Simulation summary

According to PBE, Au2PbSnO4 (P-3m1) (at 10 GPa) has a volume per atom of 15.8 Å^3/atom.